DFT results

When trigonal Mg2TeSe in P3m1, No. 156 is calculated with r2SCAN+rVV10, the volume per atom is 29.6 Å³/atom.